reaction Ru(tmm)(CO)3* → Ru(CH2C(CH)CH2)(CO)3* + H* on Ru(10-15) precovered with 8.9 NH per nm², 1.69 nm² cell, tmm: trimethylenemethane; harmonic transition-state theory on RPBE//rev-vdW-DF2 (remark: may be too fast, as any rise to the separated fragments isn't counted); log10 of the reactive sticking coefficient at 300 °C, neglecting site blocking by the layer -27.8
CH$_3$OH(a) → CH$_3$O(a) + H(a) on the Mo(110) surface with a preadsorbed chlorine density of 5.3 atoms/nm², 1.12 nm² cell; harmonic transition-state theory on optB88-vdW//rev-vdW-DF2 (remark: the same calculation in rev-vdW-DF2 missed its lab check on clean surfaces' barriers; the layer rearranges into a higher form than its reference, and a lower one may exist; any barrier to entering the layer is left out); log10 of the reactive sticking coefficient at 300 °C, neglecting site blocking by the layer -1.0
transfer of one hydrogen atom from CH$_3$CH(CH$_3$)OH* to the surface, leaving CH$_3$CH(CH$_2$)OH*, on Ir(111) initially covered with 1.9 EtCp groups/nm², 1.61 nm² cell; harmonic transition-state theory on r2SCAN+rVV10//rev-vdW-DF2 (remark: the same calculation in rev-vdW-DF2 missed its lab check on clean surfaces' barriers; any barrier to entering the layer is left out; may be too fast, as any rise to the separated fragments isn't counted); log10 of the reactive sticking coefficient at 300 °C, neglecting site blocking by the layer -3.2
the reaction SiH2I2* → SiH2I* + I* on Co/Si-terminated CoSi(100) precovered with 20.5 Co per nm², 1.17 nm² cell; harmonic transition-state theory on optB88-vdW//rev-vdW-DF2 (remark: the same calculation in rev-vdW-DF2 missed its lab check on clean surfaces' barriers; further bonds break past the saddle); log10 of the reactive sticking coefficient at 300 °C 0.0
reaction Rh(EtCp)(cod)* → Rh(cyclo[CH2CH2CHCHCH2CHCHCH])(EtCp)* + H* on Rh(111) precovered with 7.6 O per nm², 1.57 nm² cell, cod: 1,5-cyclooctadiene; harmonic transition-state theory on RPBE//rev-vdW-DF2 (remark: the layer has a lower arrangement that the search missed; the layer rearranges into a higher form than its reference, and a lower one may exist; the search may have missed a lower arrangement of the layer; any barrier to entering the layer is left out; may be too fast, as any rise to the separated fragments isn't counted); log10 of the reactive sticking coefficient at 300 °C, neglecting site blocking by the layer -19.8
the reaction SiH3Cl* → SiH3* + Cl* on Ni/Si-terminated NiSi(111) precovered with 1.9 Me-amd per nm², 1.54 nm² cell, Me-amd: N,N'-dimethylacetamidinate; harmonic transition-state theory on r2SCAN+rVV10//rev-vdW-DF2 (remark: the same calculation in rev-vdW-DF2 missed its lab check on clean surfaces' barriers; the saddle has no imaginary mode on a rigid slab; the layer rearranges into a higher form than its reference, and a lower one may exist; the search may have missed a lower arrangement of the layer; a lower path, on which other bonds change too, may exist; the barrier may be too low, as DFT didn't follow the whole path; getting through the layer probably has a higher barrier); log10 of the reactive sticking coefficient at 300 °C, neglecting site blocking by the layer -3.7
reaction SiH$_2$Cl$_2$* → SiH$_2$Cl* + Cl* on Si-terminated NiSi$_2$(111) precovered with 7.8 CO per nm², 1.15 nm² cell; harmonic transition-state theory on r2SCAN+rVV10//rev-vdW-DF2 (remark: the same calculation in rev-vdW-DF2 missed its lab check on clean surfaces' barriers; the layer has a lower arrangement that the search missed; counts from the reactant's rearranged layer; the top may be too high, as its layer is in a higher form than the reactant's; the layer is metastable); log10 of the reactive sticking coefficient at 300 °C, neglecting site blocking by the layer -5.1
reaction Ru(chd)(CO)3* → Ru(CO)3* + chd* on Al-terminated RuAl(100) precovered with 1.9 CH3CH(CH2)CH3 per nm², 1.61 nm² cell, chd: 1,3-cyclohexadiene; harmonic transition-state theory on optB88-vdW//rev-vdW-DF2 (remark: the same calculation in rev-vdW-DF2 missed its lab check on clean surfaces' barriers; a lower path may have been missed; any barrier to entering the layer is left out; DFT didn't follow the whole path; may be too fast, as any rise to the separated fragments isn't counted); log10 of the reactive sticking coefficient at 300 °C, neglecting site blocking by the layer 0.0
Al(CH$_3$)$_2$Cl* → Al(CH$_3$)Cl* + CH$_3$* on the (110) face of NiAl, Al/Ni-terminated, with 7.5 Cl nm⁻² preadsorbed, 0.94 nm² cell; harmonic transition-state theory on RPBE//rev-vdW-DF2 (remark: only an estimate, as no saddle converged; may be too fast, as any rise to the separated fragments isn't counted); log10 of the reactive sticking coefficient at 300 °C, neglecting site blocking by the layer -26.1
MoO$_2$Cl$_2$* dissociation into MoOCl$_2$* and O* on Si-terminated Mo$_3$Si(110) with 17.7 preadsorbed Mo atoms per nm², 1.35 nm² cell; harmonic transition-state theory on rev-vdW-DF2 (remark: this method missed its lab check on clean surfaces' barriers; the barrier may be far too high, as the path may not begin at the reactant's lowest pose; may be too fast, as any rise to the separated fragments isn't counted); log10 of the reactive sticking coefficient at 300 °C 0.0
SiH$_4$* dissociation to SiH$_3$* + H* on the Ru/Si termination of CsCl-type RuSi(110), O-precovered at 13.4 nm⁻², 0.97 nm² cell; harmonic transition-state theory on optB88-vdW//rev-vdW-DF2 (remark: the same calculation in rev-vdW-DF2 missed its lab check on clean surfaces' barriers; the layer has a lower arrangement that the search missed; the surface itself rearranges; counts from the reactant's rearranged layer; the top may be too high, as its layer is in a higher form than the reactant's; may include a further rebuilding of the surface; DFT didn't follow the whole path; an earlier saddle may be higher); log10 of the reactive sticking coefficient at 300 °C, neglecting site blocking by the layer -7.0
the reaction WOCl4* → WCl4* + O* on Si-terminated tetragonal WSi2(112) precovered with 4.8 CH3 per nm², 1.24 nm² cell; harmonic transition-state theory on RPBE//rev-vdW-DF2 (remark: may be too fast, as any rise to the separated fragments isn't counted); log10 of the reactive sticking coefficient at 300 °C, neglecting site blocking by the layer -25.5